MoPt2 in #71
functional: PBEsol+DMFT
highest long-lived on-site d-electron moment in the paramagnetic (PM) phase: 0.133 Bohr magnetons
highest instantaneous on-site magnetic moment of the d electrons: 1.787 Bohr magnetons
quasiparticle mass enhancement 1/Z: 1.080

La2CdCuSi2 in #187
functional: DFT-r2SCAN
formation energy per atom: -0.60 eV atom⁻¹

delafossite YCuO2 in #166, +2% uniaxial strain along [11-20], other dimensions held
functional: TASK
calculated bandgap energy: 3.42 eV
observed: unstrained YCuO2 (phase not stated): optical gap 3.5 eV

TaRuAs in #216
functional: PET-OMAD-S (machine-learned potential)
Voigt–Reuss–Hill shear modulus: 51.69 GPa
Hill Young's modulus EH: 140.5 GPa
stiffness matrix element C11: 217.1 GPa
stiffness matrix element C12: 141.1 GPa
stiffness matrix element C44: 63.51 GPa
VRH Poisson's ratio: 0.359

Cs2PbZn2S4 in #12
functional: rSCAN
calculated bandgap energy: 1.88 eV

ordered Mg0.5Hg0.5S in #8
functional: PET-OMAD-S (machine-learned potential)
bulk modulus K: 53 GPa

CrGaV2O8 in #12
functional: DFT-HSE06
remark: doubtful
hole effective mass mh* harmonically averaged over directions: 3.484 m₀

MgLaAgP2 in #156
functional: MVS
hole effective mass mh* harmonically averaged over directions: 0.434 m₀

HfSiCSn in R3m
functional: PET-OMat-S (machine-learned potential)
formation energy per atom: 0.48 eV atom⁻¹

Pb2MgS3 in #164
functional: DFT-PBEsol
θD from the mean sound velocity: 262.6 K

YZrCu2Al2 in #187
functional: DFT-PBEsol
remark: without LO-TO splitting
highest-frequency Γ mode without LO–TO splitting: 324 cm-1

LiCuHfBr6 in #146
functional: DFT-PBEsol
average high-frequency dielectric constant: 4.280
n∞ (orientational average): 2.069
refractive index difference ne − no: -0.269